Simulation summary

the F₂(HO)Si-OSiF₃ molecule was studied in CCSD(T) at the basis limit, where its D(Si–O) equals 6.655 eV.